Computed values

## AuGeP2 (space group I-42d), neutral P monovacancy, calculated in a cell of 32 atoms
r2SCAN results
average displacement of first-nearest-neighbor atoms away from the defect site: 0.063 Å
maximum change in position of a host atom: 0.386 Å

## Rb5Co2O4 (space group P-1), Ni dopant on a Co site (3-fold site), sublattice concentration 1/8
r2SCAN0 results
calculated occupied-unoccupied gap: 3.311 eV
net spin magnetization integrated over the cell: 19 μ_B
maximum spin magnetic moment on a single atom: 2.525 μ_B

## K2Na2HgAs2 (space group R-3m)
r2SCAN+D4+SOC results
m_e*: 0.27 m₀

## Sb2Te3, S dopant on a Te site (3-fold site) in a sheet, sublattice concentration 1/36
HISS results
calculated maximum bandgap in the neighbourhood of the Fermi energy: 1.154 eV
calculated occupied-unoccupied gap: 1.154 eV

## Ga6AlAs5Sb2 (space group P1), Si dopant on a Sb site (next to 3 Al and 1 Ga), sublattice concentration 1/6
MS-PBEl results
calculated occupied-unoccupied gap: 0.000 eV

## M-fergusonite LuNbO4, Bi dopant on a Nb site, sublattice concentration 1/4
PBEsol results
substitutional energy: 7.05 eV

## Au2Cu2Al3InTe8 (space group C2)
CAM-B3LYP results
calculated band gap: 3.84 eV

## WRhPt14 (space group P4/mmm), neutral Pt vacancy (site 4 of 5), 32-atom cell
r2SCAN results
average displacement of first-nearest-neighbor atoms away from the defect site: -0.077 Å
maximum change in position of a host atom: 0.094 Å

## HfSnPtSe6 (space group R3), sheet, 3 layers
HISS results
E_vac − E_CBM: 4.74 eV

## Na3NiF6 (space group P2_1/c), O dopant on a F site (site 2 of 3), sublattice concentration 1/24
HSE06 results
remark: doubtful: the cells may differ in a second way, such as a distortion that only some of them made, so their differences needn't come from the stated change
a: 5.427 Å
b lattice parameter: 5.665 Å
lattice constant c: 9.717 Å
mean dopant–nearest-neighbour distance: 1.735 Å

## Ag3SiTe4(100) slab (space group I-42m), slab thickness = 15.4 Å
r2SCAN results
average nearest-neighbour interatomic distance: 2.613 Å
film thickness (nucleus to nucleus): 15.92 Å
minimum interatomic distance: 2.502 Å

## SrIr2In2 (space group P4/nmm)
TASK results
density of electronic states g(E) within roughly 0.2 eV on either side of the Fermi level: 0.354 states/eV per atom